Calculated properties

cubic Sc2O3, Fe_Sc, substitutional site 8a, coordination number 6 with O ligands, mean bond length at the site 2.12 Å
functional: DD-RSH-CAM
remark: this charge state isn't settled
nearest-neighbour distance dNN of Fe (neighbour: O), charge -3: 2.13 Å
off-centre displacement of the Fe atom at charge -3: 0.19 Å

orthorhombic ordered Mg0.5Zn0.5O (space group Pmc2_1, orthorhombic), Fe_Zn, ordered alloy
functional: HSE06 hybrid DFT
nearest-neighbour distance dNN of Fe (neighbour: O), charge +1: 1.89 Å
off-centre displacement of the Fe atom at charge +1: 0.01 Å
nearest-neighbour distance dNN of Fe (neighbour: O), charge 0: 1.99 Å
off-centre displacement of the Fe atom at charge 0: 0.05 Å